Computed values

1. TiTaBi2 (P4bm): r2SCAN+rVV10 E_f -0.10 eV/atom
2. VMoF8 (P2_1): r2SCAN+U+rVV10 E_f -2.84 eV/atom